AgCuSn (space group F-43m), In substituting for Ag, 1 in 8; DFT (PBEsol); mean density of states in a window of roughly ±0.4 eV centred on EF: 0.362 states/eV per atom
monoclinic W2MoGe3Si3 (space group Cm); DFT-LDA; mean density of states in a window of roughly ±0.4 eV centred on EF: 0.195 states/eV per atom
TiNi2Si2 (space group I4/mmm); BEEF-vdW; mean density of states in a window of roughly ±0.4 eV centred on EF: 0.692 states/eV per atom
Mg5Si3 (space group I4/mcm); r2SCAN meta-GGA; mean density of states in a window of roughly ±0.4 eV centred on EF: 0.281 states/eV per atom